First-principles data

Crystal	Space group	Case	measured	Theory	Remark	Result
Sc2MgO4	Fd-3m	(100)-oriented surface	-	r²SCAN	-	ionization potential (semilocal DFT) 6.08 eV; semi-local DFT electron affinity (EA) 1.62 eV
H3P5O9	P-1	(001)-oriented surface, another cut	-	r²SCAN	perhaps lowered by a distortion	γ_surf 0.21 J m-2
matlockite-type BiOI	-	-	smallest direct gap 1.94 eV (298 K, optical absorption)	HSE	-	theoretical minimum direct energy gap 2.64 eV
BaSiSe2S	Pnma	(011)-oriented surface	-	r²SCAN	may be polar	γ_surf 0.53 J m-2